compound & symmetry & case & method & remark & result \\
\hline
BaZn$_{2}$ & C2/c, no. 15 & r2SCAN-optimized geometry, lattice parameters a > b > c & LAK & in the main functional it relaxed into a higher symmetry & v$_{F}$ (Fermi-surface average) 5.69 ×10⁵ m/s \\
a-InGaZnO$_{4}$ model prepared by cooling at 270 K/ps & - & Zn atom (bonded to 5 O; 3.59 Å from the defect) at an O vacancy (charge 0; the missing O was bonded to 1 Ga and 2 Zn; nearest metals Ga at 1.5 Å, Zn at 1.7 Å, Zn at 1.9 Å, Ga at 2.7 Å and Ga at 2.7 Å) & r²SCAN & such values missed their lab check; a learned potential made the glass; includes a lasting rearrangement of the glass & ⁶⁷Zn C_Q 19.2 MHz; asymmetry parameter η of the electric field gradient tensor 0.28 \\
CsCl-type IrAl(110) / F (7.9 atoms/nm²) / CsCl-type IrAl(110) stack & - & listed in order from bottom to top, close-packed rows aligned in plane & r²SCAN & an idealized interface; a lower structure may exist & fluorine net Bader charge per unit area -7.7 e/nm² \\
dimerized Si(100)-(2×1) with one terminal Si-F bond per dimer atom & - & etch step (*Si)2(*SiF)Si• + NF3(g) → (*Si)2(*SiF)SiF + NF2(g) (the dangling bond taking F from NF3), 1.18 nm² supercell & r2SCAN+rVV10 & - & length of the newly formed Si–F bond in the product 1.60 Å \\
iridium monosilicide & Pnma, no. 62 & freestanding [010]-oriented nanowire, 0.74 nm in diameter,, 10 atoms/cell, cell formula Ir$_{5}$Si$_{5}$ & r²SCAN & this method missed its lab check on elements' work functions; magnetic here, unlike the bulk, perhaps spuriously & work function Φ 4.58 eV \\
amorphous multicomponent oxide with In, Ga and Zn cations in a mole ratio of 5:1:6 & - & H atom (neighbours Zn at 1.63 Å (which has 3 O), Zn at 1.65 Å (3 O), In at 2.40 Å (3 O); nearest O at 2.45 and 2.72 Å) at an O vacancy holding one H (charge -1; as H on metal; the missing O was bonded to 2 In and 2 Zn; nearest metals Zn at 2.0 Å, Zn at 2.1 Å, In at 2.1 Å, In at 2.3 Å and In at 3.7 Å) & HSE06 on r2SCAN geometries & such values missed their lab check, which had only other elements; a learned potential made the glass; metals trap two of the electrons, and in HSE06 such forms are almost never as stable as charge +1; includes a lasting rearrangement of the glass & ²H quadrupolar coupling constant (C_Q) -0.055 MHz; asymmetry parameter η of the electric field gradient tensor 0.76 \\
isolated C⁰–Ta⁰ atom pair & - & lowest state found, head-on (180° c.m. scattering), c.m. energies & scalar-relativistic LDA & not checked against measurements & classical turning point at 300 eV 0.635 Å; classical turning point at 1000 eV 0.4362 Å; classical turning point at 3000 eV 0.290 Å \\
amorphous multicomponent oxide with In, Ga and Zn cations in a mole ratio of 10:1:1 & - & O atom (bonded to 4 In; 2.94 Å from the defect) at an O vacancy holding one H (charge -1; as H on metal; the missing O was bonded to 4 In; nearest metals In at 1.7 Å, In at 1.9 Å, In at 2.2 Å, In at 3.1 Å and In at 3.7 Å) & LAK on r2SCAN geometries & such values missed their lab check; a learned potential made the glass; it may ionize in a larger cell; metals trap two of the electrons, and in HSE06 such forms are almost never as stable as charge +1 & ¹⁷O quadrupolar coupling constant C_Q -2.64 MHz \\
As-site-doped GaAs (F-43m) with 8.1×10²⁰ O atoms per cm³ (3.7% of that sublattice) & - & periodic charge-neutral doping, pristine r2SCAN lattice constants, SOC not included & HSE06 on r2SCAN geometries & not checked against measurements; its carriers are neither clearly free nor bound & ΔE$_{V}$ on doping (host-core aligned) -0.074 eV; Bloch spectral weight of the VB edge 92 %; projection of the VBM state onto O 0.9 % \\
gas-phase reaction MoF2(OH)3 → MoF2(OH)2 + OH & - & - & a collision-limit estimate on ωB97M(2)//PBE0-D3(BJ) & not checked against measurements & upper bound on log10(k∞/s⁻¹) at 200 °C -19.6; upper bound on log10(k∞/s⁻¹) at 300 °C -13.0; upper bound on log10(k∞/s⁻¹) at 400 °C -8.3 \\
La$_{7}$Ir$_{3}$ & P6$_{3}$mc, no. 186 & r2SCAN-optimized geometry & GGA-PBEsol & - & product of bulk resistivity and electron mean free path for current along a, with constant mean free path 34.0 ×10⁻¹⁶ Ω m²; ρ₀λ product along c (constant mean free path approximation) 20.5 ×10⁻¹⁶ Ω m²; ρλ (constant λ, from direction-averaged σ) 27.9 ×10⁻¹⁶ Ω m² \\
the gas-phase dissociative ionization e⁻ + GeCl3I → GeCl2I⁺ + Cl + 2 e⁻ & - & - & PBE0-D3(BJ)//ωB97X-D3(BJ) & not checked against measurements & thermochemical threshold at 0 K 11.78 eV \\